DFT results

According to r²SCAN+rVV10, the reaction In-O + H2O → In-OH + H-O of one molecule with one In-O bond in In2O3 glass (transition structure for attack on a 2.02 Å bond picked for a low-energy TS, target In 6-fold coordinated by O, leaving O 3-fold by In at 98° and 138° to the bond) (remark: a learned potential made the glass; other bonds change too; the attacked bond doesn't fully break) has an In–O distance for the scissile bond (attacked to departing atom) of 2.13 Å, an internuclear distance r between the attacked indium and the oxygen of the attacking molecule of 2.37 Å, a separation of the migrating hydrogen from the molecule-derived oxygen of 1.47 Å and a distance between the leaving O and the transferred H of 1.03 Å.